Compound; System; Theory; Remark; Result
gas-phase dissociative ionization e⁻ + PdCl2(tmeda) → PdCl(tmeda)⁺ + Cl + 2 e⁻; tmeda: tetramethylethylenediamine; PBE0-D3(BJ)//ωB97X-D3(BJ); not checked against measurements; thermochemical threshold at 0 K 9.62 eV
alpha-Al2O3; complex of Mg incorporated on the Al sublattice and Zr incorporated on the Al sublattice, q = 0; DFT-r2SCAN; -; Bader charge of one Al atom 4.5 Å from the defect center 2.51 e
a-InZnO (In:Zn = 1:1); "O atom (bonded to 1 In and 3 Zn; 3.84 Å from the defect) at an O vacancy holding one H (charge +1; as H on metal; the missing O was bonded to 1 In and 3 Zn; nearest metals In at 1.8 Å, Zn at 2.1 Å, Zn at 2.3 Å, Zn at 3.1 Å and Zn at 3.3 Å)"; DFT-r2SCAN; "such values missed their lab check; a learned potential made the glass; includes a lasting rearrangement of the glass"; "C_Q (e²qQ/h) of ¹⁷O 2.90 MHz; EFG asymmetry parameter η 0.82"
protolytic ligand exchange Hf(N(CH3)2)4 + CH3OH → Hf(N(CH3)2)3(CH3O) + HN(CH3)2 in the gas phase; -; r²SCAN-D4//ωB97X-D3(BJ); the same calculation in ωB97M-V missed its lab check on transition metals' reaction enthalpies; molar reaction enthalpy ΔrH at T = 298 K -73.2 kJ/mol